Simulation summary

Zr in P6₃/mmc, carbon interstitial migration, in the fastest direction, within the (001) plane, under 1 bar each of CH4 and H2, as if the solution stayed dilute and no compound formed / r2SCAN + harmonic transition-state theory (remark: this method missed its lab check on diffusivities; beyond the dilute limit, so only a formal value) / log10 of the permeability in atoms/(m s) (100 °C) 11.5 / log10 of the permeability in atoms/(m s) (400 °C) 18.9 / log10 of the permeability in atoms/(m s) (800 °C) 22.6
gaseous n-C3F7OCF=CF2, name: perfluoro(propyl vinyl ether) / G0W0@ωB97X-D3(BJ)//ωB97X-D3(BJ) / binding energy of occupied level 1 (counted from the highest, with levels of like energy grouped) 10.7 eV / binding energy of occupied level 2 (counted from the highest, with levels of like energy grouped) 13.8 eV / binding energy of occupied level 3 (counted from the highest, with levels of like energy grouped) 14.2 eV / binding energy of occupied level 4 (counted from the highest, with levels of like energy grouped) 15.6 eV / binding energy of occupied level 5 (counted from the highest, with levels of like energy grouped) 16.2 eV / binding energy of occupied level 6 (counted from the highest, with levels of like energy grouped) 16.7 eV
amorphous mixed oxide of indium, gallium and zinc in the atomic proportions 10:1:1, In atom (neighbours O at 2.16, 2.16, 2.18, 2.19, 2.27 and 2.42 Å; nearest metal In at 3.22 Å; 6.21 Å from the defect) at an O vacancy holding one H (charge 0; as H on metal; the missing O was bonded to 2 In and 1 Ga; nearest metals Ga at 2.1 Å, In at 2.4 Å, In at 2.8 Å, In at 3.2 Å and In at 3.5 Å) / LAK on r2SCAN geometries (remark: not checked against measurements; a learned potential made the glass; it may ionize in a larger cell; the isotropic part lacks core polarization; this form is never the stable one in HSE06) / isotropic ¹¹⁵In hyperfine coupling 86.0 MHz / principal ¹¹⁵In hyperfine value (smallest in size) 84.0 MHz / principal ¹¹⁵In hyperfine value (middle in size) 84.0 MHz / principal ¹¹⁵In hyperfine value (largest in size) 92.0 MHz
lanthanum-doped R3m InGaZnO₄ with a dopant concentration of 1.4×10²¹ cm⁻³ (11.1% of the gallium sites), crystal with Ga and Zn in separate layers, periodic array of neutral dopants, at the undoped r2SCAN lattice, no spin-orbit coupling / TASK on r2SCAN geometries (remark: not checked against measurements) / number of free carriers per dopant in the host's bands 0.00
4H-SiC, pair made of a beryllium-for-silicon substitution and a scandium-for-silicon substitution, 4H polytype, charge 0, spin 1/2, on the quasi-cubic site of Si and the quasi-cubic site of Si, about C1 symmetry, nucleus: C with 4 Si at 1.87 to 1.89 Å, 3.62 Å from the atom with the most spin / r2SCAN on HSE06 geometries (remark: in a test radical the isotropic part was over 25% off the all-electron value) / isotropic ¹³C hyperfine coupling a 11.3 MHz / axial ¹³C hyperfine coupling b (A∥ = a + 2b) 3.06 MHz
ZrCp(NMe2)3 adsorbed on Ge(100)-(2×1), with one H on each dimer atom, coverage 0.78 per nm², reacted: ZrC11H24N3 (with H from the surface, on Ge) / RPBE-D3//r2SCAN+rVV10 (remark: not checked against measurements; other products may be lower) / reactive adsorption energy from the gas (negative if exothermic) -0.97 eV
the reaction Zr(CH3CH(CH2)CH3)Br3* → Zr(CH3C(CH2)CH3)Br3* + H* on Al-terminated D023-ZrAl3(110) / RPBE//rev-vdW-DF2 (remark: the barrier may be too low, as DFT didn't follow the whole path) / activation barrier from the adsorbed reactant 0.53 eV
2H-MoS2 in P63/mmc, N on S's site, 2H polytype, at the measured lattice, charge -1, C3v symmetry, local vibrational mode: the highest of 3 / DFT-r2SCAN / harmonic wavenumber 586 cm-1 / harmonic wavenumber (¹⁵N in place of ¹⁴N at the defect's N) 569 cm-1
a-GaZnO (Ga:Zn = 1:1), Zn atom (bonded to 4 O; 2.72 Å from the defect) at interstitial H (charge -1; as a hydroxyl; nearest metals Zn at 2.4 Å, Zn at 2.5 Å, Ga at 2.6 Å, Zn at 2.7 Å and Ga at 2.9 Å) / LAK on r2SCAN geometries (remark: such values missed their lab check; a learned potential made the glass; metals trap two of the electrons) / quadrupole coupling C_Q of ⁶⁷Zn 18.7 MHz
GaP, pair made of a silicon-for-gallium substitution and a gallium vacancy, charge -1, spin 1/2, about C1 symmetry, nucleus: Ga with 4 P at 2.35 to 2.38 Å, 2.35 Å from the atom with the most spin / PBEsol on HSE06 geometries / net spin on the atom (in its Voronoi cell) 0.011 electrons
zinc-blende SiGe in F-43m, vacancy of Si next to interstitial H, an ordered alloy, net spin 2 μB at charge -1 and 1 μB at charge -2 / HISS (remark: the spin is unsure; from an extrapolated curve; such barriers missed their lab check, and real ones can be far lower) / classical capture barrier from the configuration-coordinate curves (electron capture at charge -1) 0.00 eV / classical capture barrier from the configuration-coordinate curves (hole capture at charge -2) 1.45 eV
NH₂(ads) → NH(ads) + H(ads) on Al/Cu-terminated η2-CuAl(001) in the b < c < a axis setting / harmonic transition-state theory on optB88-vdW//rev-vdW-DF2 (remark: the same calculation in rev-vdW-DF2 missed its lab check on barriers) / log10 of the forward rate constant in s⁻¹ (200 °C) -0.8 / log10 of the forward rate constant in s⁻¹ (300 °C) 1.7 / log10 of the forward rate constant in s⁻¹ (400 °C) 3.4 / log10 of the backward rate constant in s⁻¹ (300 °C, per site at unit coverages) 4.9
Si-O bond breaking by HF₂⁻(aq) in SiGe modeled as a SiH(GeH₃)₂-OH cluster, 3 further explicit waters, etchant at 1 mol/L, associative path / LC-ωPBE-D3(BJ)/SMD//B3LYP-D4 (remark: this method missed its lab check; the change with temperature is unreliable) / log10 of the Eyring rate per bond in s⁻¹ (80 °C, 1 mol/L of etchant) 2.0
cubic diamond (C), nitrogen interstitial defect, neutral, 1 unpaired electron / r2SCAN + T-matrix (remark: not checked against measurements; leaves out scattering by the defect's spin or reorientation) / lowest resonant phonon-scattering frequency (sharp or broad, from the scattering phase shifts) 11 THz
adlayer of PtCp on Pt(111), 1.69 nm² cell / optB88-vdW//rev-vdW-DF2 (remark: not checked against measurements) / mean formation energy per adsorbate (0.6 per nm², against Pt(s), CH4(g) and H2(g)) 4.99 eV / mean formation energy per adsorbate (1.2 per nm², against Pt(s), CH4(g) and H2(g)) 5.10 eV / mean formation energy per adsorbate (2.4 per nm², against Pt(s), CH4(g) and H2(g)) 5.14 eV / mean formation energy per adsorbate (3.5 per nm², against Pt(s), CH4(g) and H2(g)) 5.31 eV / mean formation energy per adsorbate (4.1 per nm², against Pt(s), CH4(g) and H2(g)) 5.42 eV / mean formation energy per adsorbate (4.7 per nm², against Pt(s), CH4(g) and H2(g)) 5.59 eV
bixbyite In₂O₃, pair made of an oxygen interstitial and an oxygen interstitial, charge -2, C1 symmetry, local vibrational mode: the 3rd highest of 5 / RPBE at r2SCAN's lattice (remark: its lab check passed, but had no case like this) / harmonic wavenumber (80-site cell, one k-point) 701 cm-1
rutile GeO2 in P42/mnm, Ga on Ge's site, net spin 1 μB at charge 0 and 0 μB at charge -1 / HSE06 + one-dimensional multiphonon theory (remark: from an extrapolated curve; near or past the s-wave limit, so it only shows fast capture; such values missed their lab check badly, and real capture can be far faster) / direct multiphonon capture cross-section at 300 K (hole capture at charge -1) 2.6e-14 cm² / direct multiphonon capture cross-section at 150 K (hole capture at charge -1) 1.2e-14 cm² / direct multiphonon capture cross-section at 450 K (hole capture at charge -1) 4.6e-14 cm² / direct multiphonon capture coefficient at 300 K (hole capture at charge -1) 2.7e-07 cm³/s / activation energy of the capture cross-section near 300 K (hole capture at charge -1) 0.04 eV
Ni(CO)4 adsorbed on Al-terminated Ni2Al3(10-11) / r2SCAN+rVV10//rev-vdW-DF2 (remark: the same calculation in rev-vdW-DF2 missed its lab check) / adsorption energy (negative if bound) -2.46 eV / formation energy (against Ni(s), CH4(g), H2O(g) and H2(g)) 6.86 eV
α-cristobalite SiO2(101) with 4.9 single silanols per nm², band of the Si-O stretch of OH bonded to Hf and Si (one mode per cell) at the reacting site before the step O-HfCl3* + MeNH2 → O-HfCl2(NHMe)* + HCl (earlier: HfCl4 binds at O-H and loses Cl as HCl), 1.6 nm² cell / r2SCAN+rVV10 (remark: not checked against measurements; less sure, as it couples to atoms that were held) / infrared intensity (per cell, field normal to the surface) 30 km/mol
near-interface C_O in an a-SiO₂/a-InGaZnO₄ stack, 1.2 Å into the amorphous SiO2 from interface 1 / DFT-r2SCAN (remark: one site in one model; one charge is only metastable; a nearby site is lower; a lower state of another sort isn't counted; includes a wider rearrangement of the stack; an unsure charge correction; the same calculation in HSE06 missed its lab check) / transition level above valence band of amorphous InGaZnO4 (+4/+3) 2.95 eV
P substituting for Co at the coincidence interface of Si-terminated CoSi2(111) with N-terminated wurtzite AlN(000-1), substituting for Co 1.5 Å from the interface plane, one solute atom per 1.10 nm², matched at 9:13 surface cells, rotated by 13.9°, AlN strained by 0.7% and 0.7% / DFT-r2SCAN (remark: not checked against measurements; an idealized interface, with no sites tried inside the AlN) / segregation energy from a substitutional site in bulk CoSi2 (negative if bound) -0.34 eV
RuAl in Pm-3m, vacancy-mediated osmium diffusion, on Ru's site, paired with a vacancy of Ru / RPBE on r2SCAN geometries (remark: not checked against measurements; activation energies built on it missed their lab check) / migration barrier (in all three dimensions) 2.39 eV / top of the highest hop in which the guest moves (above the lowest guest-vacancy pair) 2.39 eV
ZnO (P63mc) with Ti on 1.39% of the Zn sites (5.9×10²⁰ cm⁻³), periodic array of neutral dopants, at the undoped r2SCAN lattice, no spin-orbit coupling / DFT-r2SCAN (remark: the same calculation in HSE06 missed its lab check) / optical effective mass of the electrons 0.480 m_e / unscreened plasma energy 1.84 eV
solid Sn(tBu)2(OAc)2, molecular crystal, space group P21/c, 4 formula units per primitive cell / PBE0-D4//rev-vdW-DF2 (remark: the same calculation in rev-vdW-DF2 missed its lab check on differences between like compounds; melting and decomposition are ignored; this method overstates metal-organics' vapor pressures, on average over tenfold) / log10 of the vapor pressure in Pa (25 °C) 1.3 / log10 of the vapor pressure in Pa (50 °C) 2.5 / log10 of the vapor pressure in Pa (100 °C) 4.5 / log10 of the vapor pressure in Pa (150 °C) 5.9 / sublimation temperature at a vapor pressure of 1 Torr 315 K
amorphous InGaZnO4, reaction Zn-O + H2 → Zn-H + H-O of one molecule with one Zn-O bond, at one 2.05 Å bond picked as typical, with the attacked Zn bonded to 5 O, and the leaving O to 2 In and 2 Zn at angles of 94°, 101° and 118° to the bond / r2SCAN+rVV10 (remark: a learned potential made the glass; reducing the cations instead may be far more favourable; rough, as the saddle's unstable mode wasn't resolved) / zero-point correction to the transition-state energy (relative to the free gas and the empty glass) 0.18 eV
clean InP(001)-2×4 mixed-dimer model, reaction Bi(CH3)3(g) → Bi(CH3)2* + CH3* (dissociative adsorption; Bi(CH3)2 goes to the In atom and CH3 to the P atom) at the two atoms of one dimer (bare In and bare P), 2.77 nm² cell / HSE06-D3(BJ)//r2SCAN+rVV10 (remark: r2SCAN+rVV10 missed its lab check on barriers) / activation barrier (from the adsorbed state) 2.26 eV / transition-state energy (relative to the separated reactants) 1.48 eV / reverse barrier 3.04 eV
gaseous PH2I, name: iodophosphine / binary-encounter-Bethe (BEB) theory on G0W0 levels//ωB97X-D3(BJ) (remark: this method missed its lab check) / peak total electron-impact ionization cross section 10.3 Å²
cubic Y₂O₃ in Ia-3, pair made of an aluminum-for-yttrium substitution and an oxygen vacancy, charge -1, spin 1/2, on the Y site with 6 O at a mean 2.28 Å, about C1 symmetry, nucleus: O with 4 Y at 2.25 to 2.31 Å, 4.16 Å from the atom with the most spin / DFT-HSE06 / net p spin on the atom (in its PAW sphere) 0.006 electrons
α-Al₂O₃ in R-3c, pair made of a germanium-for-aluminum substitution and a zirconium-for-aluminum substitution, charge -1, spin 1/2, about C3 symmetry, nucleus: Ge with 3 O at 2.00 to 2.01 Å, part of the defect and with the most spin / DD-PBE0 on HSE06 geometries / quadrupole coupling eQVzz/h of ⁷³Ge 138 MHz / net spin on the atom (in its Voronoi cell) 0.415 electrons
Mo₃Al in Pm-3n, vanadium-for-molybdenum substitution, rich limits set by the pure elements or spontaneous vacancies, ignoring other compounds / PBEsol on r2SCAN geometries (remark: not checked against measurements) / solution energy (Mo-rich, V from bulk V) -0.14 eV / solution energy (Al-rich, V from bulk V) -0.46 eV
Rh in Fm-3m, cleavage along a (111) plane doped with Pd at Rh sites, 4.0 Pd per nm² or 1 per 4 primitive cells of the plane, neutral cell, cut between atomic planes 2.19 Å apart, with Pd on the relaxed surface after cleaving / DFT-r2SCAN (remark: r2SCAN probably overstates the clean faces' magnetism) / work function (of the face with Pd) 5.11 eV
the aqueous cleavage of the Zr-O bond of Zr(OH)2F-OZr(OH)3 (a cluster model of ZrO2) by HF2⁻, 3 further explicit waters, etchant at 1 mol/L, an alternative to the lowest path found, a path on which the metal first binds the new group / r2SCAN-D4/SMD//B3LYP-D4 (remark: this method missed its lab check; the metal has fewer neighbors than in many solids, so may react far more easily than its film; the metal may hold too few waters; ωB97M-V's barriers on metals are below measured ones; forms with a further bridge, which can be much lower, were left out) / Gibbs energy barrier at 25 °C (largest rise from the reactants or any minimum reached first) 52.7 kJ/mol